First-principles data

Formula; Space group; System; Theory; Remark; Result
(201)-oriented Cs2Rb2PdTe2Cl2 surface; Pbam; -; r2SCAN+rVV10; -; surface energy 0.37 J/m²
BiAsO3; P21/c; -; G0W0 with spin-orbit coupling; -; computed band gap 3.73 eV
KLiCuPO4; C2; -; DFT-HSE06; -; energy of formation -1.99 eV per atom
Be4TeSe3; Pmm2; H interstitial (H_{i}); r2SCAN+rVV10, against HSE06's band edges; -; "defect's deepest level, from the nearer band edge 0.94 eV; defect's donor level, below the conduction-band bottom 1.72 eV; defect's acceptor level, above the valence-band top 0.94 eV; formation energy of interstitial H⁺ at the valence-band top 1.48 eV"
(20-21)-oriented CaY3CuAu3Si4 surface; P-6m2; -; DFT-r2SCAN; -; surface energy 1.16 J/m²
(01-1)-oriented Hf2Ta4Rh7Sb7 surface; P1; -; DFT-r2SCAN; may be polar; surface energy 1.77 J/m²
PbMg15Sb8N24; P1; -; r2SCANh; -; computed band gap 1.40 eV
CuMg30BSe32; Cm; -; HSEsol; -; net moment 0.00 μB per atom